Simulation summary

OsCl3 [P63/mcm]; r²SCAN+rVV10 (remark: the magnetic order is undecided); largest atomic magnetic moment 0.11 μ_B; volume magnetization μ$_{0M}$ 0.03 T; absolute DOS spin polarization at E$_F$ 34 %; energy advantage of parallel spin alignment over the best alternative arrangement 1 meV per magnetic atom
Ba2Ca2LaFe5O13 [Ima2], (310) surface; r²SCAN+U (remark: may be polar); surface energy 1.30 J/m2
Al$_3$SbTe$_3$ [C222$_1$]; a search for surface states (r²SCAN+rVV10); computed part of the energy gap E$_g$ taken up by surface states 0.34 eV; computed intrusion of filled surface bands into the bulk gap 0.00 eV; computed band gap narrowing due to unoccupied surface states 0.34 eV
BaLa$_2$O$_4$ [P6$_3$mc]; r²SCAN+rVV10; ρ 6.46 g/cm³; energy relative to the most stable decomposition products 108 meV/atom; cohesive energy 6.54 eV/atom
CuAlSi2TeS5 [P2]; HSE06; computed direct gap E$_g$^dir 2.32 eV; computed band gap with SOC 2.31 eV
molybdenum(VI) oxide (MoO$_3$) [P2$_1$3], face: (1 1 0); r²SCAN; surface energy of the most stable (110) termination 0.30 J/m2
Cs$_3$YF$_6$ [Ia-3], (100) slab; r²SCAN+rVV10; surface energy 0.33 J/m2
ZrNiGe [Pnma], (201) slab, no spin; r²SCAN+rVV10; surface energy 2.39 J/m2